- clean TiN(100) surface, surface Ti atom (bonded to 5 N, and to Si of the adsorbate; 0.1 Å below the adsorbate-free surface's top heavy atom) beside intact adsorbed Si2Cl6, adsorption density 0.86 nm⁻²: PBEsol ΔSCF on r2SCAN+rVV10 geometries (remark: its lab check passed, but had no case like this; partly dissociated, with a bond stretched by over 18%; its calibration, in a metal, may not carry over) Ti 2p3/2 XPS peak position on a Fermi-referenced binding-energy scale calibrated with one measured line 454.63 eV
- bare C54-TiSi2(001), surface Ti atom (bonded to H and 8 Si, and to S of the adsorbate; level with the adsorbate-free surface's top heavy atom) beside reacted H2S (split into SH (on Si and Ti) and H (on Si and Ti)), coverage 0.64 per nm²: RPBE ΔSCF on r2SCAN+rVV10 geometries (remark: its lab check passed, but had no case like this; the thin slab distorts; the surface is metastable, as it has a lower form; its calibration, in a metal, may not carry over; other products may be lower) Ti 2p3/2 XPS peak position on a Fermi-referenced binding-energy scale calibrated with one measured line 453.97 eV